First-principles data

## tetragonal Bi2AuPr (space group P4/nmm), 197Au Mössbauer spectroscopy
r2SCAN+rVV10 results
quadrupole splitting (Au): -0.35 mm/s
field gradient Vzz (Au): -3.34 ×10²¹ V/m²
field gradient's asymmetry (Au): 0.00

## monoclinic As2Se2S (space group C2/m), electron carriers
HSE06+SOC results
highest power factor over relaxation time (with a coefficient of at least 100 microvolt per K, 900 K): 31 ×10¹⁰ W/(m K² s)